DFT results

Task: estimate the DFT-HSE06 result for Si-site Sb (Sb_{Si}) in LaCu2GeSi (space group I4mm, no. 107) (1 in 5).
Answer: substitution energy -0.19 eV